Calculated properties

We ran PBEsol ΔSCF on r2SCAN+rVV10 geometries on a surface Hf atom (bonded to 6 O, and to N of the adsorbate; 1.5 Å below the adsorbate-free surface's top heavy atom) beside intact adsorbed SiMe2(NMe2)2 on hydroxylated monoclinic HfO2(-111), with 2.3 terminal OH and 2.3 bridging OH per nm² (coverage 0.76 per nm²) (remark: its lab check passed, but had no case like this; its calibration, in a metal, may not carry over; less sure for a transition metal in a compound) and found that its core-level Hf 4f7/2 binding energy (from the vacuum level of the adsorbate-free surface, calibrated to one measured line) is 21.19 eV.

We ran r2SCAN+rVV10 on a C atom (bonded to H and 2 C, and to N of the surface) of intact adsorbed pyridine on bare (0001)-oriented β-Si3N4 surface (at a coverage of 0.67/nm²) (remark: the surface is metastable, as it has a lower form) and found that its bond length C-H is 1.09 Å, its shortest bond length C-C is 1.56 Å, its longest bond length C-C is 1.57 Å, its bond length C-N (to the surface) is 1.53 Å and its height above the adsorbate-free surface's top heavy atom is 1.0 Å.

We ran GGA-PBEsol on (Mg, V)-codoped w-AlN with Mg on 8.33% and V on 4.17% of cation sites (fully relaxed, single Al42Mg4V2N48 SQS) (remark: the same calculation in HSE06 missed its lab check) and found that its computed band gap (counting any defect levels) is 1.58 eV.

When an O atom (bonded to 2 In and 1 Ga; to 3 In and 1 Ga without the defect; 2.78 Å from the defect) at interstitial H (charge +1; as a hydroxyl; nearest metals Ga at 2.4 Å, Ga at 2.6 Å, In at 2.7 Å, In at 2.8 Å and Ga at 2.9 Å) in amorphous InGaZnO4 cooled from the melt at 270 K/ps is calculated with HSE06 on r2SCAN geometries (remark: such values missed their lab check; a learned potential made the glass), the quadrupole coupling C_Q of ¹⁷O is 3.36 MHz.

We ran HSE06+D3(BJ)//r2SCAN+rVV10 on a single W adatom on Si(100)-(2×1), with one Cl on each dimer atom (remark: the same calculation in r2SCAN+rVV10 missed its lab check on metal adatoms; the adatom is metastable, as it's lower once it enters or rearranges the surface; it lies within the top layers, so is no ordinary adatom) and found that its adsorption energy from the free atom (negative if bound) is -3.707 eV.

We ran DD-PBE0 on HSE06 geometries on Si on C's site next to a vacancy of C in 4H-SiC in P63mc (4H polytype, charge -1, spin 1/2, on the quasi-cubic site of C and the quasi-cubic site of C, about C1 symmetry, nucleus: Si with 4 Si at 2.17 to 2.22 Å, part of the defect, 3.35 Å from the atom with the most spin) and found that its net spin on the atom (in its Voronoi cell) is 0.005 electrons.

We ran PBEsol ΔSCF on r2SCAN geometries on an oxygen–tungsten defect pair (O_i–W_In) in cubic indium oxide (charge +1, on the In site with 6 O at 2.13 to 2.23 Å, atom: W with 7 O at 1.84 to 2.30 Å, part of the defect) (remark: such values missed their lab check, which had only other elements) and found that its core-level W 4f binding-energy shift (relative to W on In's site at charge +3) is -0.81 eV.

We ran scalar-relativistic r2SCAN on the isolated neutral Cr–Nb diatomic system (for the lowest-energy unrestricted determinant found) and found that its net number of unpaired spins (0.25 Å apart) is 1, its net number of unpaired spins (0.3 Å apart) is 3, its net number of unpaired spins (0.35 Å apart) is 3, its net number of unpaired spins (0.4 Å apart) is 3, its net number of unpaired spins (0.45 Å apart) is 3 and its net number of unpaired spins (0.5 Å apart) is 1.

When the isolated neutral Si–K diatomic system (for the lowest-energy unrestricted determinant found) is calculated with scalar-relativistic r2SCAN, the net number of unpaired spins (1.6 Å apart) is 1, the net number of unpaired spins (1.8 Å apart) is 1, the net number of unpaired spins (2 Å apart) is 1, the net number of unpaired spins (2.2 Å apart) is 3, the net number of unpaired spins (2.4 Å apart) is 3 and the net number of unpaired spins (2.6 Å apart) is 3.

We ran HSE06-D3//r2SCAN+rVV10 on dicobalt hexacarbonyl tert-butylacetylene adsorbed on bare α-quartz SiO2(0001), closed by siloxane bridges (undissociated, 0.70 molecules/nm²) (remark: not checked against measurements) and found that its adsorption energy (negative if bound) is -0.89 eV.

When the reaction CH3C(C)CHCC* → CH3C(C)CHC* + C* on Ru(0001) precovered with 11.8 O per nm² (1.02 nm² cell) is calculated with rev-vdW-DF2, the C-C distance in the transition state (breaking bond) is 2.05 Å, the magnitude of the transition state's imaginary frequency (rigid slab) is 380 cm-1, the net Bader charge on the adsorbate in the transition state is -0.78 e and the zero-point correction to the forward barrier is -0.07 eV.

We ran PBEsol on r2SCAN+rVV10 geometries on a free-standing (100) film of 6 cation layers cut from monoclinic (P21/c) ZrO2 (with 3 H2O taken up on each face per 28 Å² cell) (remark: not checked against measurements; some molecules are loosely bound and turn easily; sensitive to the arrangement of H) and found that its magnitude of the difference between its faces' vacuum levels is 0.02 eV.

When gaseous PdOBr⁺ (triplet, cation of: bromooxopalladium) is calculated with ωB97M-V//ωB97X-D3(BJ) (remark: the singlet is spin-contaminated, so the true gap may differ much; a ground state's spin is unsure; spin-contaminated), the electronic energy of the singlet relative to the triplet is 0.33 eV.

We ran r²SCAN on a Zn atom (neighbours O at 1.93, 2.02 and 2.03 Å; H at 1.63 Å; nearest metal Zn at 2.88 Å; 1.63 Å from the defect) at interstitial H (charge -1; as H on metal; nearest metals Zn at 1.6 Å, In at 2.1 Å, In at 3.1 Å, In at 3.6 Å and Zn at 3.6 Å) in amorphous In-Zn oxide (In:Zn = 2:1) (remark: not checked against measurements; a learned potential made the glass; usually not the lowest form at this charge; without the cell's charged background, about 0.2 eV higher per unit of positive charge; with the core hole its sign may differ) and found that its initial-state Zn 1s binding-energy shift (relative to its element's mean in the defect-free film) is 0.30 eV and its initial-state Zn 1s binding-energy shift (relative to the same atom without the defect) is -0.11 eV.

We ran r2SCAN+rVV10 on rescaled PBEsol geometries on the [1-10]-oriented step edge on the (110) face of tungsten disilicide (WSi2) (C11b structure, unreconstructed, one layer high, from the vicinal (3 3 -2) surface with terraces 11.7 Å wide, second lowest-energy edge termination in PBEsol at midway chemical potentials, whose least coordinated atom is Si with 5 neighbours, stoichiometric) (remark: such dipoles came out smaller than the few measured ones) and found that its step dipole moment per period (positive if it lowers the work function) is -0.292 D.

When a nitrogen–nitrogen defect pair (N_O–N_O) in corundum (alumina) (charge -1, spin 1/2, about C1 symmetry, nucleus: Al with 5 O at 1.86 to 2.01 Å and 1 N at 1.87 Å, 1.87 Å from the atom with the most spin) is calculated with DD-PBE0 on HSE06 geometries, the quadrupole coupling eQVzz/h of ²⁷Al is -7.62 MHz and the net spin on the atom (in its Voronoi cell) is 0.001 electrons.